cubic zinc sulfide by DFT (PBE) (remark: doubtful: it includes the strain energy of another functional's geometry) -> energy relative to the P63mc (form 1) phase -1.62 meV/atom